* polar o-phase (Pca21) HfO₂ (100) film with 4 layers of metal ions and vacuum on both sides, polarization along c, H₂O adsorbed on both sides, 2 per side per 25 Å² surface cell: r²SCAN on r²SCAN+rVV10 geometries (remark: not checked against measurements) energy relative to the bulk monoclinic (P21/c) phase and free H2O at 0 K 27.0 meV per cation, energy of the crystal that it was cut from relative to the bulk monoclinic (P21/c) phase 61.7 meV per cation
* polar o-phase (Pca21) Hf₀.₅Zr₀.₅O₂ (100) film with 6 layers of metal ions and vacuum on both sides, polar axis along c, alternating Hf and Zr planes, 1 H₂O adsorbed per 26 Å² surface cell on each side: LDA on r²SCAN+rVV10 geometries (remark: not checked against measurements) energy relative to the bulk monoclinic (P21/c) phase and free H2O at 0 K 120.7 meV per cation, energy of the crystal that it was cut from relative to the bulk monoclinic (P21/c) phase 43.3 meV per cation
* unsupported (011) nanosheet comprising 8 cationic layers of antipolar Pbca-ZrO₂, planes indexed using lattice constants 10.1, 5.3, 5.1 Å, after adsorption of 3 H₂O on each face of the 74 Å² cell: LDA on r²SCAN+rVV10 geometries (remark: not checked against measurements) energy relative to the bulk monoclinic (P21/c) phase and free H2O at 0 K 168.1 meV per cation, energy of the crystal that it was cut from relative to the bulk monoclinic (P21/c) phase 26.4 meV per cation